crystal  space group  theory  result  measured
Ti2InN  R-3m  DFT (r2SCAN)  D_calc 6.501 g/cm3; average nearest-neighbor distance 2.317 Å; unit-cell parameter a 3.067 Å; lattice parameter c 21.12 Å; shortest In nearest-neighbor distance 2.985 Å  Ti2InN (P63/mmc): density 6.54 g/cm³ (theoretical density from lattice parameters)
Lu2AlInO6  No. 14  DFT (r2SCAN)  D_calc 8.707 g/cm3; average nearest-neighbor distance 1.992 Å; unit-cell parameter a 5.242 Å; b-axis lattice constant 5.565 Å; lattice parameter c 9.288 Å; conventional-cell β 124.2 deg  -
Ni3In2Sn  No. 155  DFT (r2SCAN)  D_calc 8.443 g/cm3; average nearest-neighbor distance 2.551 Å; unit-cell parameter a 6.871 Å; lattice parameter c 15.14 Å; Sn–neighbour distance averaged over the 6 closest atoms 2.593 Å; In–neighbour distance averaged over the 6 closest atoms 2.626 Å  -
Hg4MgZnSe4Te2  No. 21  DFT (r2SCAN)  D_calc 6.849 g/cm3; average nearest-neighbor distance 2.618 Å; unit-cell parameter a 6.203 Å; b-axis lattice constant 18.43 Å; lattice parameter c 6.206 Å; Zn–neighbour distance averaged over the 4 closest atoms 2.485 Å  -
Mg6GaSn  No. 38  DFT (r2SCAN)  D_calc 3.209 g/cm3; average nearest-neighbor distance 3.078 Å; unit-cell parameter a 5.038 Å; b-axis lattice constant 6.462 Å; lattice parameter c 10.63 Å; ⟨d_NN⟩ (Ga site, 12-fold coordination) 3.116 Å  -
Zr3PtRh2Zn3  P-62m  DFT-PBEsol  D_calc 9.679 g/cm3; average nearest-neighbor distance 2.641 Å; unit-cell parameter a 7.095 Å; lattice parameter c 3.427 Å; ⟨d_NN⟩ (Rh site, 9-fold coordination) 2.714 Å  -
Al4As3Bi  No. 215  DFT (r2SCAN)  D_calc 4.510 g/cm3; average nearest-neighbor distance 2.512 Å; unit-cell parameter a 5.842 Å; ⟨d_NN⟩ (Al site, 4-fold coordination) 2.532 Å  -
LaRhBiO6  No. 149  DFT (r2SCAN)  D_calc 6.964 g/cm3; average nearest-neighbor distance 2.047 Å; unit-cell parameter a 5.404 Å; lattice parameter c 5.156 Å; ⟨d_NN⟩ (Rh site, 6-fold coordination) 1.978 Å  -